* Sc2Zr3N4 (space group P-3m1): r²SCAN (remark: the magnetic order is undecided) net magnetization 0.0 μ_B/atom
* Ba3Ti3O8 (space group C2/m): HSE06 net magnetization 0.0 μ_B/atom
* In2S5 (space group #15): HSE06+D3 net magnetization 0.0 μ_B/atom
* Nb3Fe20B6 (space group #225): r²SCAN net magnetization 1.5 μ_B/atom
* langasite-type La3Ga5SnO14: r2SCANh net magnetization 0.0 μ_B/atom
* Zr4CuAl (space group #97): r²SCAN net magnetization 0.0 μ_B/atom
* YTiNi (space group #129): r²SCAN net magnetization 0.0 μ_B/atom
* In4Se3 (tetraindium triselenide) (space group #58): r2SCAN+rVV10 net magnetization 0.0 μ_B/atom
* Ca3MnN3 (space group #63): r²SCAN net magnetization 0.0 μ_B/atom
* murdochite-type Mg6MnO8: r²SCAN net magnetization 0.0 μ_B/atom
* CaMo6Te8 (space group #148): r2SCAN+rVV10 net magnetization 0.0 μ_B/atom
* YMoO3 (space group #62): r2SCANh net magnetization 0.0 μ_B/atom